Computed values

[DFT (r2SCAN)] Au₂Ge₃Pd₂SiSr₂ (space group C2, monoclinic): density = 8.440 g/cm³, mean distance to the nearest neighbour = 2.672 Å, lattice constant a = 6.294 Å, lattice constant b = 10.15 Å, lattice constant c = 6.331 Å, β of the conventional cell = 90.08 °
[DFT (r2SCAN)] TiTa2Si6 (space group C222): density = 7.484 g/cm³, mean distance to the nearest neighbour = 2.557 Å, lattice constant a = 4.744 Å, lattice constant b = 8.247 Å, lattice constant c = 6.559 Å, mean distance from the Ta site to its 10 nearest neighbours = 2.690 Å
[DFT-PBEsol] Cd₆S₃SeTe₂ (space group C2/m, monoclinic): density = 6.790 g/cm³, mean distance to the nearest neighbour = 2.732 Å, lattice constant a = 13.37 Å, lattice constant b = 3.942 Å, lattice constant c = 11.34 Å, β of the conventional cell = 115.2 °
[DFT (r2SCAN)] SiTiV (space group I4/mmm, tetragonal): density = 4.909 g/cm³, mean distance to the nearest neighbour = 2.479 Å, lattice constant a = 3.529 Å, lattice constant c = 13.79 Å, mean distance from the V site to its 5 nearest neighbours = 2.533 Å
[DFT (r2SCAN)] Al₃Co₂Cu (space group Cmmm, orthorhombic): density = 6.162 g/cm³, mean distance to the nearest neighbour = 2.455 Å, lattice constant a = 4.076 Å, lattice constant b = 12.26 Å, lattice constant c = 2.829 Å, mean distance from the Co site to its 14 nearest neighbours = 2.642 Å
[DFT (r2SCAN)] AgCu₂ (space group Cmcm, orthorhombic): density = 9.653 g/cm³, mean distance to the nearest neighbour = 2.530 Å, lattice constant b = 4.377 Å, lattice constant c = 4.286 Å, mean distance from the Ag site to its 14 nearest neighbours = 2.809 Å
[DFT (r2SCAN)] GeO₄Zn₂ (space group Cmc2₁, orthorhombic): density = 6.595 g/cm³, mean distance to the nearest neighbour = 1.928 Å, lattice constant a = 2.862 Å, lattice constant b = 9.719 Å, lattice constant c = 9.682 Å, mean distance from Zn to its 4 nearest neighbours = 2.074 Å [experimental value: GeO4Zn2 (hexagonal, R-3): density 4.82 g/cm³]
[DFT (r2SCAN)] BeK₄P₂ (space group R-3m, rhombohedral): density = 1.676 g/cm³, mean distance to the nearest neighbour = 2.736 Å, lattice constant a = 5.568 Å, lattice constant c = 25.17 Å, mean distance from K to its 4 nearest neighbours = 3.365 Å [experimental value: a = 5.588, c = 25.132 Å]
[DFT (r2SCAN)] AuBaPb₃ (space group I4mm, tetragonal): density = 9.952 g/cm³, mean distance to the nearest neighbour = 3.049 Å, lattice constant a = 5.239 Å, lattice constant c = 11.62 Å, mean distance from the Pb site to its first shell of neighbours = 3.057 Å
[DFT (r2SCAN)] In₂PdRh (space group P4/mmm, tetragonal): density = 10.75 g/cm³, mean distance to the nearest neighbour = 2.795 Å, lattice constant a = 3.160 Å, lattice constant c = 6.793 Å, mean distance from the Rh site to its 8 nearest neighbours = 2.784 Å
[DFT (r2SCAN)] InPdSn (space group P4₂/mmc, tetragonal): density = 8.478 g/cm³, mean distance to the nearest neighbour = 2.786 Å, lattice constant a = 4.537 Å, lattice constant c = 6.468 Å, mean distance from the Pd site to its 8 nearest neighbours = 2.786 Å
[DFT-PBEsol] Ti4MoIr3 (space group P4/mmm): density = 12.15 g/cm³, mean distance to the nearest neighbour = 2.653 Å, lattice constant a = 3.113 Å, lattice constant c = 12.18 Å, mean distance from the Ir site to its 8 nearest neighbours = 2.684 Å